Within SOGGA, Ta2NiAl3 (P63/mmc) (at 5 GPa) is found to have a near-Fermi-level density of states (DOS, window half-width ≈ 0.4 eV) of 0.430 states/eV per atom.

Within r²SCAN, trigonal CoCuSn₂ (#164) is found to have a near-Fermi-level density of states (DOS, window half-width ≈ 0.4 eV) of 0.607 states/eV per atom and a largest normal-mode wavenumber at the simulation cell's Brillouin-zone center of 245.1 cm^-1.